Calculated properties

| formula | space group | system | functional | remark | carbon-13 contact hyperfine coupling [MHz] | dipolar part of the ¹³C hyperfine interaction, (A∥ − A_iso)/2 [MHz] |
|---|---|---|---|---|---|---|
| 4H-SiC | P63mc | Ga on Si's site next to vanadium (V, which isn't a vacancy) on Si's site, 4H polytype, charge -1, spin 1/2, on the hexagonal site of Si and the quasi-cubic site of Si, about Cs symmetry, nucleus: C with 2 Si at 1.84 Å, 1 V at 1.92 Å and 1 Ga at 2.02 Å, 1.92 Å from the atom with the most spin | r2SCAN on HSE06 geometries | in a test radical the isotropic part was over 25% off the all-electron value | -21.4 | -2.45 |